Simulation summary

| formula | space group | theory | heat of formation [eV per atom] |
|---|---|---|---|
| ordered ScSe$_{0.5}$S$_{0.5}$ | P6$_{3}$/mmc | WC | -1.93 |